Crystal & Symmetry & System & Method & Remark & Result \\
\hline
tetragonal Zr$_{4}$PtSi & P4/mcc & - & mBEEF & - & N(E) within ~0.4 eV of E$_{F}$ 0.992 states/eV per atom \\
monoclinic NbVS$_{5}$ & P2$_{1}$/m & - & r2SCAN+D3(BJ) & - & N(E) within ~0.4 eV of E$_{F}$ 0.377 states/eV per atom \\
cubic K$_{2}$NbRuO$_{6}$ & Fm$\bar{3}$m & neutral Ru vacancy (VRu), 40-atom cell & mBEEF & doubtful & N(E) within ~0.4 eV of E$_{F}$ 0.480 states/eV per atom \\
trigonal Ba$_{3}$FeNb$_{2}$O$_{9}$ & P$\bar{3}$m1 & substitutional Mo impurity at the Nb site (MoNb), 1 in 6 & GGA-PBEsol & doubtful & N(E) within ~0.4 eV of E$_{F}$ 0.177 states/eV per atom; near-E$_{F}$ spin polarization -89.34 %; cell spin magnetic moment 11 μB; largest on-site spin moment 3.535 μB \\
monoclinic Mg$_{2}$Cu$_{2}$HfSiO$_{8}$ & C2/m & - & GGA-PBEsol & - & N(E) within ~0.4 eV of E$_{F}$ 0.488 states/eV per atom; near-E$_{F}$ spin polarization -65.67 %; largest on-site spin moment 0.588 μB \\
tetragonal TaNbW$_{2}$ & P4mm & - & MS2 & - & N(E) within ~0.4 eV of E$_{F}$ 0.698 states/eV per atom \\
tetragonal Rh$_{2}$PdCu$_{9}$ & P4/mmm & substitutional Au impurity at the Cu site (AuCu) (site 3 of 4), 1 in 36 & HSEsol & - & N(E) within ~0.4 eV of E$_{F}$ 0.432 states/eV per atom \\
double perovskite Ba$_{2}$YMoO$_{6}$ & - & substitutional Co impurity at the Y site (CoY), 1 in 4 & HSE & - & N(E) within ~0.4 eV of E$_{F}$ 0.123 states/eV per atom; cell spin magnetic moment 0.000 μB; largest on-site spin moment 2.177 μB \\
orthorhombic ZrPt$_{7}$Ge$_{2}$ & Fmmm & substitutional Cu impurity at the Pt site (CuPt) (10-fold site), 1 in 21 & r2SCAN+rVV10 & - & N(E) within ~0.4 eV of E$_{F}$ 0.284 states/eV per atom \\
monoclinic SrMg$_{7}$Al$_{5}$ & Cm & - & rSCAN & - & N(E) within ~0.4 eV of E$_{F}$ 0.369 states/eV per atom \\
orthorhombic ScMn$_{2}$C$_{2}$ & Fddd & - & HSE & - & N(E) within ~0.4 eV of E$_{F}$ 0.336 states/eV per atom \\
Pd2Au2Cu & C2/m & Cd substituting for Pd (next to 7 Au, 3 Cu and 2 Pd), 25% Cd & AM05 & - & N(E) within ~0.4 eV of E$_{F}$ 0.398 states/eV per atom \\
K₂BaPtO₄ & I4̄m2 & - & GGA-PBEsol & - & N(E) within ~0.4 eV of E$_{F}$ 0.911 states/eV per atom \\
tetragonal Ca$_{2}$Zn$_{4}$AlGe$_{3}$ & P$\bar{4}$m2 & neutral interstitial Al ($\mathrm{Al_{i}}$), 40-atom cell & BEEF-vdW & - & N(E) within ~0.4 eV of E$_{F}$ 0.223 states/eV per atom \\
rhombohedral Zr$_{3}$O & R$\bar{3}$c & - & HSE & - & N(E) within ~0.4 eV of E$_{F}$ 0.321 states/eV per atom \\
tetragonal EuBi$_{2}$O$_{4}$Br & P4/mmm & substitutional Ca impurity at the Eu site (CaEu), 1 in 4 & GGA-PBEsol & - & N(E) within ~0.4 eV of E$_{F}$ 0.508 states/eV per atom; near-E$_{F}$ spin polarization 90.80 %; cell spin magnetic moment 17 μB; largest on-site spin moment 5.970 μB \\